{"compound": "Ge (001) surface", "system": "4.3 Å film, hydrogen-capped", "method": "PBEsol", "ionization potential (IP) [eV]": 5.38}
{"compound": "Ba2TeS", "space_group": "P4/mmm", "method": "GLLB-SC", "theoretical electronic band gap [eV]": 3.27}
{"compound": "HfTiN2 (001) surface", "space_group": "Pmmn", "system": "6.2 Å film", "method": "PBE", "theoretical electronic band gap [eV]": 0.00}
{"compound": "C", "space_group": "Fd-3m", "system": "(110) surface, 3.8 Å film, hydrogen-capped", "method": "r2SCAN", "ionization potential (IP) [eV]": 3.91}
{"compound": "moganite (SiO2)", "system": "(001) surface, 3.4 Å film", "method": "PBE0@PBE", "ionization potential (IP) [eV]": 10.13, "observed": "SiO2 (amorphous): ionisation energy 9.4 eV"}
{"compound": "CoCuAl2 (010) surface", "space_group": "Cmmm", "system": "14.0 Å film", "method": "LDA", "N(E) within ~0.2 eV of E_F [states/eV per atom]": 0.709}
{"compound": "ZrP2 (010) surface", "space_group": "Pnma", "system": "7.0 Å film", "method": "PBEsol", "N(E) within ~0.2 eV of E_F [states/eV per atom]": 0.285}
{"compound": "Cu6As2P3Br3", "space_group": "R3", "system": "lead substituting for arsenic (site 1 of 2), 1 in 4", "method": "MACE-MPA-0 (machine-learned potential)", "substitution energy [eV]": -0.40}
{"compound": "Bi4S3Te3", "space_group": "C2/m", "system": "2D sheet, 2 layers", "method": "PBE+D3(BJ)", "cleavage energy [J/m²]": 0.36}
{"compound": "B2 ScCd (110) surface", "system": "12.3 Å film", "method": "PBEsol", "vacuum work function [eV]": 3.94}
{"compound": "Pt3CoSi4", "space_group": "Cmc21", "method": "PBE", "volume [Å^3/atom]": 14.6}
{"compound": "InGa2Sb2Bi", "space_group": "P3m1", "system": "(11-20) surface, 4.5 Å film", "method": "PBEsol", "CBM depth below vacuum [eV]": 3.83}
{"compound": "Co2RuNi2Si10", "space_group": "Imm2", "method": "optB88-vdW", "theoretical electronic band gap [eV]": 0.00}
{"compound": "Ta2NbV3N6", "space_group": "P-6", "method": "PET-MAD-S 1.6 (machine-learned potential)", "Debye characteristic temperature from elastic data [K]": 692.7}
{"compound": "Cd3SSeTe", "space_group": "P3m1", "system": "neutral interstitial cadmium, under -1.5% of biaxial strain in the (0001) plane (on the ordered crystal's own axes), 24-atom cell, from the pure elements", "method": "PBEsol+D3(BJ)", "remark": "doubtful: it includes the strain energy of another functional's geometry", "defect formation enthalpy ΔH_f [eV]": 1.67}
{"compound": "W3MoO12", "space_group": "Pmm2", "system": "tantalum substituting for tungsten (site 2 of 2), 1 in 6", "method": "PBEsol", "remark": "doubtful", "substitution energy [eV]": -0.39}
{"compound": "W2MoSi3Ge3", "space_group": "C2", "method": "HSE06", "remark": "doubtful: it includes the strain energy of another functional's geometry", "ΔH_mix relative to W2MoSi6 (C222) and W2MoGe6 (C222) [meV atom⁻¹]": 30.75}
{"compound": "NiAl", "system": "(110)-oriented slab, about 8 Å thick, with Ga for the outermost Al", "method": "PBEsol", "vacuum work function [eV]": 4.85}
{"compound": "TiPt3SSe7", "space_group": "Pm", "system": "tellurium substituting for selenium (site 2 of 7), 1 in 14", "method": "r²SCAN+D3(BJ)", "unit cell dimension a [Å]": 6.245, "lattice constant b [Å]": 3.667, "c-axis length [Å]": 11.38, "average of the 3 shortest interatomic distances from the doping site [Å]": 2.613, "relative change in mean atomic volume [%]": 1.014}
{"compound": "TiNbAlC", "space_group": "P-3m1", "system": "Zr substituting for Nb, 12.5% Zr", "method": "PBE", "N(E) within ~0.4 eV of E_F [states/eV per atom]": 0.361}
{"compound": "IrCu2Al3 (010) surface", "space_group": "Cmmm", "system": "12.5 Å film", "method": "PBEsol", "surface energy γ [J/m²]": 1.38}
{"compound": "FeNiP4", "space_group": "P2/m", "method": "r2SCAN", "net spin moment [Bohr magnetons per atom]": 0.10}
{"compound": "PtAuSn6Ge2", "space_group": "P1", "method": "PBE", "remark": "doubtful", "N(E) within ~0.4 eV of E_F [states/eV per atom]": 0.397}
{"compound": "LaCuAl3", "system": "(100)-oriented slab, about 8 Å thick, with Co for the outermost Cu", "method": "LDA", "theoretical electronic band gap [eV]": 0.00}